{"formula": "Se-site Pd in free-standing 2H-WSe2 single layer", "xc": "dielectric-dependent range-separated hybrid r²SCAN", "charge state with the lowest formation energy at midgap EF [e]": 0.00, "most positive thermodynamically stable charge [e]": 0.00, "stable charge state, min. [e]": -1}
{"formula": "V_S–C_S vacancy–substitution complex, coplanar, in isolated monolayer 2H-MoS2", "xc": "r²SCAN+rVV10", "charge state with the lowest formation energy at midgap EF [e]": 0.00}